## rhombohedral SnGe4Se4Te (R3m)
HISS results
electron effective mass: 0.21 m_e

## rhombohedral RhLaSr2 (R3m)
PET-OMAD-S (machine-learned potential) results
formation enthalpy: -0.23 eV/atom